DFT results

At the r2SCAN+rVV10 level, the Rh(100) surface carrying 13.9 adsorbed hydrogen atoms per nm², with no termination before adsorption (1.15 nm² cell) (remark: its electronic state is in doubt; r2SCAN+rVV10's magnetism here may be an artefact) shows a number of severed backbonds in the slab cell of 0.